Calculated properties

## MgSbSe<sub>2</sub>I (space group C2/m, monoclinic), under uniaxial strain of -1.6% in the [100] direction
MACE-MPA-0 (machine-learned potential) results
energy relative to the unstrained structure: 0.769 meV atom⁻¹
stress along the uniaxial loading direction (positive for tension): -0.535 GPa

## zinc-blende ZnS (space group F-43m), +2% biaxial strain in the (110) plane
r2SCAN results
energy relative to the unstrained structure: 6.898 meV atom⁻¹
mean in-plane stress σ<sub>∥</sub> (positive = tensile): 2.933 GPa